When neutral F in an interstitial position (F_{i}) in zinc-blende Si0.5Ge0.5 (32-atom host supercell, Si-rich regime) is calculated with PBEsol, the formation energy E_f is -1.37 eV.
When a neutral native O interstitial (O_{i}) in t-ZrO2 (48-atom host supercell, O-rich regime) is calculated with MACE-MPA-0 (machine-learned potential), the formation energy E_f is 0.80 eV.
When a neutral Hf vacancy in BaHfO2S in P4mm (30-atom cell, from the pure elements) is calculated with r2SCAN (remark: doubtful: it includes the strain energy of another functional's geometry), the formation energy E_f is 15.49 eV.
When a neutral N vacancy (VN) (site 4 of 4) in monoclinic Sc6InN7 in No. 12 (42-atom simulation cell, with respect to the elemental phases) is calculated with PBEsol, the formation energy E_f is 3.65 eV.
When neutral H in an interstitial position (H_{i}) in monoclinic TaSbO5 in No. 6 (28-atom simulation cell, with respect to the elemental phases) is calculated with LDA, the formation energy E_f is 2.24 eV.
We ran r²SCAN+D3(BJ) on a neutral N vacancy (VN) in tetragonal SrN2 in No. 139 (24-atom host supercell, N-rich regime) (remark: doubtful: it includes the strain energy of another functional's geometry) and found that its formation energy E_f is 0.97 eV.
When a neutral Sn vacancy in Mg2TiSnO6 in R3 (40-atom cell, from the pure elements) is calculated with PBEsol, the formation energy E_f is 10.13 eV.
We ran r²SCAN+D3(BJ)-ATM on a neutral Al vacancy (VAl) in rhombohedral AlInO3 in No. 161 (40-atom simulation cell, with respect to the elemental phases) and found that its formation energy E_f is 13.26 eV.
When neutral Te on the Se site (TeSe) in orthorhombic Zn3SeTe2 in No. 36 (24-atom simulation cell, with respect to the elemental phases) is calculated with PBE, the formation energy E_f is 0.51 eV.
We ran PBE on a neutral Si vacancy (VSi) (8-fold site) in orthorhombic Sr5Si3 in No. 69 (32-atom host supercell, Si-rich regime) and found that its formation energy E_f is 1.49 eV.
We ran r²SCAN+D4 on a neutral Cl vacancy (VCl) (21-fold site) in orthorhombic Ba2BiSbO4Cl2 in No. 38 (30-atom simulation cell, with respect to the elemental phases) and found that its formation energy E_f is 4.75 eV.
We ran optB88-vdW on a neutral Ge vacancy (VGe) (3-fold site) in trigonal SnSi4C3Ge2 in No. 156 (30-atom simulation cell, with respect to the elemental phases) (remark: doubtful: it includes the strain energy of another functional's geometry) and found that its formation energy E_f is -1.08 eV.
We ran PET-MAD-S 1.6 (machine-learned potential) on neutral Se on the Mo site (SeMo) in trigonal TiMoSSe3 in No. 156 (24-atom simulation cell, with respect to the elemental phases) (remark: doubtful: it includes the strain energy of another functional's geometry) and found that its formation energy E_f is 5.44 eV.
When a neutral O vacancy (site 2 of 4) in SnSiO4 in Pc (24-atom cell, from the pure elements) is calculated with PBEsol, the formation energy E_f is 3.31 eV.
When a neutral Si vacancy (VSi) in FeB-type TiSi (32-atom host supercell, Si-rich regime) is calculated with SevenNet-0 (machine-learned potential), the formation energy E_f is 1.79 eV.
When a neutral H interstitial in TiSnSSe3 in P3m1 (24-atom cell, from the pure elements) is calculated with PET-OMat-S+D3(BJ) (machine-learned potential), the formation energy E_f is 0.10 eV.